DFT results

- CuF-loss channel in gas-phase electron ionization of (CuF)2 yielding CuF⁺ and 2 electrons: ωB97M-V//ωB97X-D3(BJ) (remark: not checked against measurements; unsure, as CCSD(T) disagrees) thermochemical threshold at 0 K 12.13 eV
- o-ZrO2 (Pca2₁, polar), (001) film at -3% biaxial strain, lowest unconstrained path found for polarization reversal in 32 formula units: HSE06 on r2SCAN+rVV10 geometries (remark: not checked against measurements; the path passes a structure below both polar states) barrier height for polarization switching 35.0 meV per formula unit
- TaNI4_ad on N-term. ε-TaN(10-11): rev-vdW-DF2 (remark: this method missed its lab check) reaction energy to form it from solid tantalum and gaseous HI, NH3 and H2 -8.92 eV
- HfZrO4 (space group Pc), Mg on Hf's site, net spin 1 μB at charge +1 and 0 μB at charge 0, in a metastable form at charge 0: DFT-r2SCAN (remark: the same atoms are lower as another defect; the host also self-traps holes; from an extrapolated curve; such barriers missed their lab check, and real ones can be far lower) classical barrier for hole capture at charge state 0 (configuration-coordinate diagram) 0.18 eV, ΔEb for h⁺ capture (Marcus), initial charge state 0 0.21 eV
- wurtzite AlN (space group P63mc), P on Al's site, charge +1, spin 1/2, about Cs symmetry, nucleus: P with 4 N at 1.75 to 1.84 Å, part of the defect and with the most spin: r2SCAN on HSE06 geometries (remark: this charge is never the stable one) ∫(ρ↑ − ρ↓) dV over the atom's Voronoi cell 0.369 electrons
- monoclinic hafnium oxide (space group No. 14), rhenium replacing hafnium, net spin 2 μB at charge +1 and 3 μB at charge 0: DD-r2SCAN ΔQ (+1/0) 4.18 amu^½ Å, largest single-atom relaxation between charge states +1 and 0 0.39 Å
- (001)-oriented polar orthorhombic HfO2 (space group Pca2_1) between short-circuited tungsten-terminated WN(0001) electrodes, 8 cation planes thick, NiAs-type WN strained to fit the film, abrupt single-domain model, polarization counted from cubic fluorite, planes counted from the interface that the polarization points away from: r2SCAN+rVV10 (remark: not checked against measurements; the electrode is strained by up to 6.7%) electronic density of states D(EF) in cation layer 1 0.096 per eV per cation, electronic density of states D(EF) in cation layer 2 0.0069 per eV per cation, electronic density of states D(EF) in cation layer 3 0.00027 per eV per cation, electronic density of states D(EF) in cation layer 4 2.2e-05 per eV per cation, electronic density of states D(EF) in cation layer 5 3.2e-05 per eV per cation, electronic density of states D(EF) in cation layer 6 0.00034 per eV per cation
- the aqueous cleavage of the Ga-O bond of Ga(OH)2(H2O)-OZn(OH)(H2O)2 (a cluster model of an oxide of In, Ga, Zn or Sn, such as IGZO or ITO) by HF, 3 further explicit waters, etchant at 1 mol/L, a path on which the metal first binds the new group: LC-ωPBE-D3(BJ)/SMD//B3LYP-D4 (remark: this method missed its lab check; the change with temperature is unreliable; the metal has fewer neighbors than in many solids, so may react far more easily than its film; the metal may hold too few waters; ωB97M-V's barriers on metals are below measured ones; forms with a further bridge, which can be much lower, were left out) per-bond log10 TST rate (rate in s⁻¹) for 1 M etchant at T = 80 °C 8.6
- reaction Mo((CH3)3CN)2Cl2(g) + 3/5 N2O(g) → Mo(s) + 8/5 CH3C(CH3)NH(g) + 8/5 CH3CN(g) + 3/10 O2(g) + 2 HCl(g): r2SCAN+rVV10//rev-vdW-DF2 (remark: this method missed its lab check, putting depositions too far uphill) electronic energy of reaction 4.11 eV, ΔG at 200 °C with each gas at 1 bar 0.74 eV, ΔG at 300 °C with each gas at 1 bar 0.12 eV, ΔG at 400 °C with each gas at 1 bar -0.49 eV
- a-InGaZnO (In:Ga:Zn = 1:1:2), In atom (bonded to 6 O; 3.76 Å from the defect) at an O vacancy holding one H (charge +1; as H on metal; the missing O was bonded to 1 In and 3 Zn; nearest metals Zn at 1.8 Å, In at 2.1 Å, Zn at 2.3 Å, Zn at 2.5 Å and Zn at 3.6 Å): DFT-r2SCAN (remark: such values missed their lab check, which had only other elements; a learned potential made the glass) ¹¹⁵In nuclear quadrupole coupling constant (C_Q) -294 MHz, asymmetry ηQ of the quadrupole coupling tensor 0.86
- IGZO (InGaZnO4) (space group No. 10), tungsten replacing indium, with its cations ordered, on the In site with 6 O neighbours at a mean 2.19 Å, net spin 0 μB at charge +3 and 1 μB at charge +2: DFT-r2SCAN ΔQ (+3/+2) 7.89 amu^½ Å, largest single-atom relaxation between charge states +3 and +2 0.53 Å
- amorphous Ga-Zn mixed oxide with a molar Ga-to-Zn ratio of 5:1, Zn atom (bonded to 4 O; to 5 O without the defect; 3.15 Å from the defect) at interstitial H (charge -1; as H on metal; nearest metals Ga at 1.6 Å, Ga at 2.4 Å, Ga at 2.9 Å, Ga at 3.0 Å and Zn at 3.1 Å): DFT-r2SCAN (remark: such values missed their lab check; a learned potential made the glass; usually not the lowest form at this charge) ⁶⁷Zn NMR quadrupolar coupling parameter C_Q 17.9 MHz, asymmetry ηQ of the quadrupole coupling tensor 0.56